At the DFT-PBE level, the Sc3InN4 (010) surface in C2/m (slab thickness = 4.8 Å) shows a work function of 3.8 eV. According to DFT-PBEsol, the ScAlN2 (010) surface in C2/m (slab thickness = 7.6 Å) has an ionization potential of 3.9 eV.